First-principles data

Calculations on beta-NaFeO2-type ZnGeN₂ (-2% biaxial strain in the (001) plane) with PBE+D3 yield a hole mass (harmonic mean over directions) of 0.480 m_e, an energy relative to the unstrained cell of 11.23 meV/atom and a mean in-plane stress, positive in tension of -7.915 GPa.
With PBE+D3(BJ), we obtain for SnSSe (P2/m) (+2% uniaxial strain along [001]) an energy relative to the unstrained cell of 2.903 meV/atom and a uniaxial stress, positive in tension of 1.918 GPa.